Computed values

DFT (PBE) run on ordered Ta0.5Nb0.5Al3 in C2/m, Hg-for-Al substitution (next to 8 Al, 3 Nb and 1 Ta), site fraction 1/18 finished: density of states within about 0.4 eV of the Fermi level = 0.222 states/eV per atom
rVV10 run on FeNiI4 in P21/m, freestanding sheet, 1L finished: formation energy = -0.3 eV/atom